{"compound": "orthorhombic HfO2", "space_group": "Pca21", "system": "Mg_Hf-La_Hf, charge 0, spin 1/2, about C1 symmetry, nucleus: Hf with 7 O at 2.05 to 2.22 Å, 2.17 Å from the atom with the most spin", "method": "hybrid DFT (HSE06)", "remark": "the electron may be partly the host's own; the isotropic part lacks core polarization", "Hf-177 isotropic HFCC [MHz]": -16.8, "axial part (A∥ − A_iso)/2 of the ¹⁷⁷Hf hyperfine tensor [MHz]": 0.50}